r²SCAN on r²SCAN+rVV10 geometries run on dehydrated amorphous SiO2 with strained, exposed Si sites and 1.4 free OH/nm², surface Si atom (bonded to 5 O; 2.0 Å below the adsorbate-free surface's top heavy atom) beside reacted SiHCl3 (split into Cl3Si (on O) and H (on Si)), at a coverage of 0.69/nm² (remark: one small patch, and a learned potential made the glass; the surface is metastable, as it has a lower form; other products may be lower) finished: net Bader charge of the silicon atom in the ground state = 3.21 e, Si Bader charge (core-hole state, incl. hole charge) = 3.29 e
r²SCAN on r²SCAN+rVV10 geometries run on clean Si(100)-p(2×2) with buckled dimers, surface Si atom (bonded to 3 Si, and to W of the adsorbate; 0.3 Å below the adsorbate-free surface's top heavy atom) beside reacted WOCl4 (split into Cl2OW (on Si) and 2 × Cl (on Si)), at a coverage of 0.85/nm² (remark: other products may be lower) finished: net Bader charge of the silicon atom in the ground state = 0.24 e, Si Bader charge (core-hole state, incl. hole charge) = -1.02 e